Calculated properties

At the r²SCAN level, C1 O3 Ti4 (Pm-3m, cubic) (remark: doubtful: the cell and its end members may not have kept one structure) shows an energy of mixing from TiC and TiO in the Fm-3m structure of -90.42 meV/atom.